DFT results

the aqueous oxidation of the Si-Si bond of SiH2(SiH3)-SiH3 (a cluster model of silicon) by H2O2, 4 further explicit waters, etchant at 1 mol/L, multistep oxidation by B3LYP-D4/C-PCM (remark: this method missed its lab check) -> G(top) − G(bottom) at 25 °C for the two points that set the ωB97M-V barrier 119.4 kJ/mol
Si-N bond-breaking reaction in wet etching of silicon nitride by aqueous H3PO4 plus H3O⁺ (cluster model Si(NH2)(OH)2-N(SiH3)2), 3 additional explicit water molecules, 1 M preassociated etchant, associative pathway by B3LYP-D4/C-PCM (remark: this method missed its lab check; probably overstates the barrier, as another protonated group would leave first; ωB97M-V's Si-N barriers are far below those from measured etch rates) -> G(top) − G(bottom) at 25 °C for the two points that set the ωB97M-V barrier 35.7 kJ/mol
the aqueous cleavage of the Si-Si bond of SiF3-Si(OH)3 (a cluster model of silicon) by F⁻, 3 further explicit waters, etchant at 1 mol/L, associative path by B3LYP-D4/C-PCM (remark: this method missed its lab check) -> G(top) − G(bottom) at 25 °C for the two points that set the ωB97M-V barrier 107.8 kJ/mol
aqueous HF + H3O⁺ attack on the Ge-H bond of the SiGe model cluster Ge(SiH3)3-H, 3 more waters included explicitly, 1 mol dm⁻³ etchant with its components already associated, proceeds directly with no adduct by B3LYP-D4/C-PCM (remark: this method missed its lab check; ωB97M-V's barriers for Ge and SiGe are far above those from measured etch rates) -> G(top) − G(bottom) at 25 °C for the two points that set the ωB97M-V barrier 139.9 kJ/mol
breaking of the Sc-N bond in a cluster model of ScN, ScF2(H2O)-NHSc(OH)2(H2O), on reaction with HF in the aqueous phase, with 3 extra explicit water molecules and 1 M etchant, route where the new group first attaches to the metal by B3LYP-D4/C-PCM (remark: this method missed its lab check; the metal has fewer neighbors than in many solids, so may react far more easily than its film; the metal may hold too few waters; ωB97M-V's barriers on metals are below measured ones; forms with a further bridge, which can be much lower, were left out) -> G(top) − G(bottom) at 25 °C for the two points that set the ωB97M-V barrier 49.6 kJ/mol
the aqueous cleavage of the Hf-N bond of HfF3-NH2 (a cluster model of the oxidised surface of a nitride of Hf) by HF, 3 further explicit waters, etchant at 1 mol/L, a path on which the metal first binds the new group by B3LYP-D4/C-PCM (remark: this method missed its lab check; the metal has fewer neighbors than in many solids, so may react far more easily than its film; the metal may hold too few waters; ωB97M-V's barriers on metals are below measured ones) -> G(top) − G(bottom) at 25 °C for the two points that set the ωB97M-V barrier 51.7 kJ/mol
Si–Si bond cleavage by water in the Si cluster model Si(OH)3-SiH2F in the aqueous phase, neat H₂O, associative path, 3 added explicit H₂O by B3LYP-D4/C-PCM (remark: this method missed its lab check) -> G(top) − G(bottom) at 25 °C for the two points that set the ωB97M-V barrier 103.3 kJ/mol
the aqueous cleavage of the Si-O bond of Si(OSiH3)F2-OSiH3 (a cluster model of SiO2) by acid hydrolysis with H3O⁺, no further explicit waters, etchant at 1 mol/L, associative path by B3LYP-D4/C-PCM (remark: this method missed its lab check; with so few waters the barrier may be far off) -> G(top) − G(bottom) at 25 °C for the two points that set the ωB97M-V barrier 107.0 kJ/mol
Si-Si bond-breaking attack of HF2⁻(aq) on the SiH(SiH3)2-SiH3 cluster model of silicon, 1 further explicit water, etchant at 1 mol/L, associative path by B3LYP-D4/C-PCM (remark: this method missed its lab check; rough, as its top isn't a saddle; with so few waters the barrier may be far off) -> G(top) − G(bottom) at 25 °C for the two points that set the ωB97M-V barrier 137.3 kJ/mol
oxidative attack of HO2⁻ on the Si–Si bond of the SiF3–SiH2F cluster model of Si in water, stepwise oxidation mechanism, 3 additional explicit waters, etchant concentration 1 mol/L by B3LYP-D4/C-PCM (remark: this method missed its lab check) -> G(top) − G(bottom) at 25 °C for the two points that set the ωB97M-V barrier 53.0 kJ/mol
Si–Si cleavage step in silicon wet etching by aqueous HF with H3O⁺ (cluster model SiH(OH)2-SiH3), 3 additional explicit water molecules, 1 M preassociated etchant, associative pathway by B3LYP-D4/C-PCM (remark: this method missed its lab check) -> G(top) − G(bottom) at 25 °C for the two points that set the ωB97M-V barrier 112.2 kJ/mol
aqueous acid attack by H3O⁺ on cluster-modeled InAs (In(OH)2(H2O)-AsH2) with hydrolytic In-As bond rupture, 2 extra explicit H2O, [etchant] = 1 M, hydrolysis pathway by B3LYP-D4/C-PCM (remark: this method missed its lab check; the metal has fewer neighbors than in many solids, so may react far more easily than its film; the metal may hold too few waters; ωB97M-V's barriers on metals are below measured ones) -> G(top) − G(bottom) at 25 °C for the two points that set the ωB97M-V barrier 92.5 kJ/mol